First-principles data

r²SCAN with half a core hole run on non-crystalline Ga2O3, O atom (neighbours Ga at 1.84 Å (which has 4 O), Ga at 1.84 Å (4 O), Ga at 2.00 Å (5 O)), non-defective cell, melt-quench realization 4, spectrum broadened by 1 eV, photon energies calibrated using the experimental ZnO peak (remark: not checked against measurements; a learned potential made the glass) finished: peak cross-section of the O K-edge absorption (1st of 3 peaks) = 0.97 Mb, peak cross-section of the O K-edge absorption (2nd of 3 peaks) = 0.93 Mb, peak cross-section of the O K-edge absorption (3rd of 3 peaks) = 1.07 Mb
r2SCAN run on polar orthorhombic (Pca21) Hf0.5Zr0.5O2 with Sr on 6.25% of the cation sites and compensating vacancies on 3.12% of the O sites, (111) film at +2% biaxial strain, one quasi-random Hf15Zr15Sr2O62 cell (remark: not checked against measurements; the polar phase is strongly distorted) finished: calculated band gap (counting any defect levels) = 4.26 eV
r²SCAN+rVV10//rev-vdW-DF2 run on reaction RuCp(CO)2* → RuCp(CO)* + CO* on Ru(10-15) (remark: the same calculation in rev-vdW-DF2 missed its lab check) finished: activation barrier from the adsorbed reactant = 0.06 eV
ωB97M-V//ωB97X-D3(BJ) run on gas-phase dissociative ionization e⁻ + SnMe3(OCH2CF3) → SnMe2(OCH2CF3) + CH3⁺ + 2 e⁻ (remark: not checked against measurements) finished: thermochemical threshold energy at 0 K = 12.71 eV
optB88-vdW//rev-vdW-DF2 run on TiBr4/C54-TiSi2(131) (Si/Ti-terminated, axis convention a < b < c) (remark: the same calculation in rev-vdW-DF2 missed its lab check on binding energies; some starts fell apart, so it may be short-lived) finished: harmonic free energy of adsorption at 10 Pa (200 °C) = -2.14 eV, harmonic free energy of adsorption at 10 Pa (300 °C) = -1.87 eV, harmonic free energy of adsorption at 10 Pa (400 °C) = -1.60 eV
PBEsol run on wurtzite AlN with Sc on 41.7% of the cation sites, (0001) film at +2% biaxial strain, one quasi-random Al28Sc20N48 cell (remark: not checked against measurements) finished: static permittivity perpendicular to c (at fixed strain) = 10.65, static permittivity along c (at fixed strain) = 20.60
PBEsol on HSE06 geometries run on diamond cubic elemental silicon, interstitial vanadium atom, charge +2, spin 3/2, about Td symmetry, nucleus: V with 10 Si at 2.47 to 2.76 Å, part of the defect and with the most spin (remark: transition-metal guests' couplings missed their lab check; the orbital term is left out, and may be large) finished: isotropic ⁵¹V hyperfine coupling a = -44.5 MHz, axial ⁵¹V hyperfine coupling b (A∥ = a + 2b) = 0.00 MHz
LDA run on Hf0.5Zr0.5O2 (Pca2₁), +3% biaxially strained (001) film, disorder represented by a single Hf16Zr16O64 SQS, concerted polarization flip, polar and spacer layers exchanging roles (remark: the same calculation in r2SCAN+rVV10 missed its lab check; real films switch at far lower fields) finished: intrinsic coercive field from the path's steepest slope (forward) = 32.9 MV/cm, intrinsic coercive field from the path's steepest slope (backward) = 36.1 MV/cm
DD-r²SCAN run on alpha-quartz silicon(IV) oxide (P3221, No. 154), interstitial H atom (H_i), μ_tot(q = 0) = 1 μB, μ_tot(q = -1) = 0 μB (remark: one charge is never the lowest (negative U); such values missed their lab check) finished: vertical emission energy if radiative (electron capture at charge 0) = 1.24 eV, vertical photoionization energy (electron release from charge -1) = 6.89 eV, vertical emission energy if radiative (hole capture at charge -1) = 3.69 eV, vertical photoionization energy (hole release from charge 0) = 9.34 eV
r²SCAN-D4/SMD//B3LYP-D4 run on rupture of the Si–N linkage of Si(NH2)3–NHSiF3 (a molecular model of silicon nitride) by HF and H3O⁺ acting together in water, 3 additional explicit water molecules, 1 M preassociated etchant, alternative associative pathway, not the lowest path found (remark: this method missed its lab check; ωB97M-V's Si-N barriers are far below those from measured etch rates) finished: Gibbs energy barrier at 25 °C (largest rise from the reactants or any minimum reached first) = 81.1 kJ/mol
scalar-relativistic PBE0 run on isolated neutral Mn–Hf atom pair, lowest electronic state found, relative to the separated-atom limit (remark: not checked against measurements; lacks spin-orbit coupling, which matters here) finished: interaction energy (1 Å apart) = 118.9 eV, interaction energy (1.1 Å apart) = 69.68 eV, interaction energy (1.2 Å apart) = 40.49 eV, interaction energy (1.3 Å apart) = 23.03 eV, interaction energy (1.4 Å apart) = 12.81 eV, interaction energy (1.5 Å apart) = 7.097 eV
r2SCAN run on wurtzite GaN (P63mc), F on N's site next to F on N's site, charge 0 finished: Bader charge of Ga (one atom 1.9 Å from the defect's centre) = 1.06 e, Bader charge of Ga (one atom 2.4 Å from the defect's centre, the lower in value of 2 sorts there) = 1.57 e, Bader charge of Ga (one atom 2.4 Å from the defect's centre, the higher in value of 2 sorts there) = 1.68 e, Bader charge of Ga (one atom 2.5 Å from the defect's centre) = 1.23 e, Bader charge of N (one atom 2.5 Å from the defect's centre) = -1.59 e, Bader charge of Ga (one atom 2.7 Å from the defect's centre) = 1.67 e